DFT results

Formula; Space group; System; Method; Remark; Result; measured
Ca6SSe3Te2; C2/m, no. 12; -; PET-OMAD-S (machine-learned potential); without LO-TO splitting; highest phonon wavenumber at q = 0 (without LO–TO splitting) 248 1/cm; -
Na2ThSb2; P-3m1; -; mTASK; doubtful; hole effective mass (harmonic mean over directions) 0.474 m0; -
Ru2WSi; P4/mmm, no. 123; -; DFT-r2SCAN; -; formation enthalpy -0.37 eV per atom; -
CaGeF6; Fm-3m; -; DFT (LDA); without LO-TO splitting; highest phonon wavenumber at q = 0 (without LO–TO splitting) 697 1/cm; -
Na4SiCN4; C2/m, no. 12; -; PET-MAD-S 1.6 (machine-learned potential); -; "Hill-averaged shear modulus GH 14.24 GPa; Young's modulus (Voigt–Reuss–Hill average) 38.29 GPa; VRH Poisson's ratio 0.345; speed of sound (longitudinal, polycrystalline) 5.290 km s⁻¹; polycrystalline shear wave velocity 2.574 km s⁻¹; θD from elastic constants 352.8 K"; -
Co2YMg2; I4/mmm, no. 139; -; DFT-HSE06; -; "D(E) averaged from about 0.2 eV below to about 0.2 eV above EF 0.527 states/eV per atom; spin polarization P close to the Fermi level -3.95 %; maximum spin magnetic moment on a single atom 2.040 μ_B"; -
InZnMoF6; P312, no. 149; -; r2SCAN+rVV10; -; calculated energy band gap 2.58 eV; -
W4HfSc; F-43m, no. 216; -; DFT-HSE06; -; D(E) averaged from about 0.2 eV below to about 0.2 eV above EF 0.582 states/eV per atom; -
Cu4RhSc; F-43m, no. 216; -; SOGGA; -; formation enthalpy -0.25 eV per atom; -
MgHg3Se4; R3m, no. 160; -; DFT-PBEsol; -; average volume per atom 28.2 Å³ per atom; -
CuPd3Fe2; P4/mmm, no. 123; -; DFT-PBEsol; -; "polycrystalline shear wave velocity 2.681 km s⁻¹; θD from elastic constants 379.0 K"; -
AuPd4Sc; F-43m, no. 216; -; DFT-HSE06; -; K0 152 GPa; -
Cu2STe; R3m, no. 160; -; PET-OMAD-S (machine-learned potential); -; "stiffness matrix element C44 8.51 GPa; VRH Poisson's ratio 0.449; speed of sound (longitudinal, polycrystalline) 3.816 km s⁻¹; polycrystalline shear wave velocity 1.165 km s⁻¹; θD from elastic constants 145.2 K"; -
TiNb2WN4; Pmm2; -; r2SCAN+SOC; -; average volume per atom 10.2 Å³ per atom; -
InAu2; I4/mmm, no. 139; -; vdW-DF3-opt2; -; "D(E) averaged from about 0.2 eV below to about 0.2 eV above EF 0.324 states/eV per atom; average band velocity magnitude at EF 11.57 10⁵ m/s"; -
fluorite-type SrCl2; -; -; BEEF-vdW; without LO-TO splitting; highest phonon wavenumber at q = 0 (without LO–TO splitting) 172 1/cm; -
yuanjiangite (SnAu); -; uniaxial [0001] strain of +0.5%; DFT-PBEsol; -; calculated energy band gap 0.00 eV; unstrained SnAu (B8_1, P63/mmc): band gap = 0 eV (a metal, no gap)
CsRb2BiF6; R3; -; PET-MAD-S 1.6 (machine-learned potential); -; minimum optical phonon frequency ω_min at the Γ point (imaginary modes negative) 60.76 1/cm; -
MoW2Ta3; P2/m, no. 10; -; DFT-HSE06; -; average volume per atom 16.7 Å³ per atom; -
AlGa3As3Sb; R3m, no. 160; [0001], [1-100] shear strain component = +3.6%; GFN1-xTB (tight binding); -; "E(ε) − E(0) 0.384 meV atom⁻¹; shearing stress (τ) 0.544 GPa"; -
NbZr; Imma, no. 74; -; PBEsol+DMFT; -; "largest lasting magnetic moment of any d shell in the paramagnetic regime 0.184 μ_B; largest instantaneous d-shell magnetic moment 1.773 μ_B; mass enhancement m*/m 1.076"; -
Cu4AgZr; F-43m, no. 216; -; DFT (LDA); -; average volume per atom 13.3 Å³ per atom; -
ZnPtY2; P4/mmm, no. 123; -; MACE-MPA-0 (machine-learned potential); -; formation enthalpy -0.80 eV per atom; -
SnMoW2C4; P3m1, no. 156; -; AM05; -; formation enthalpy 0.57 eV per atom; -